Simulation summary

Formula; System; Theory; Remark; Result
bare NiSi(010), in the setting Pnma, whose b is the shortest axis; "surface Ni atom (bonded to 4 Si, and to Cl of the adsorbate; 0.1 Å above the adsorbate-free surface's top heavy atom) beside reacted PCl3 (split into Cl2P (on Ni and Si) and Cl (on Si)), coverage 0.89 per nm²"; r2SCAN ΔSCF on r2SCAN+rVV10 geometries; "its lab check passed, but had no case like this; the thin slab distorts; the surface is metastable, as it has a lower form; its calibration, in a metal, may not carry over; other products may be lower"; Ni 2p3/2 core-electron binding energy (CEBE) from E_F on a scale anchored to one measured line 852.85 eV
pristine NiAl (110) facet; "surface Ni atom (bonded to 6 Al and 4 Ni, and to O of the adsorbate; 0.2 Å below the adsorbate-free surface's top heavy atom; one of 2 alike) beside reacted H2O2 (split into 2 × OH (on Al and Ni)), coverage = 1.08/nm2"; r2SCAN ΔSCF on r2SCAN+rVV10 geometries; "its lab check passed, but had no case like this; other products may be lower"; "Ni 2p3/2 core-electron binding energy (CEBE) from E_F on a scale anchored to one measured line 852.34 eV; Ni 2p3/2 chemical shift referenced to the substrate's own Ni 2p3/2 line -0.54 eV; initial-state part of BE(Ni 2p3/2) − BE(substrate Ni 2p3/2) -0.31 eV; core-hole screening contribution to the Ni 2p3/2 BE shift relative to the substrate signal -0.23 eV"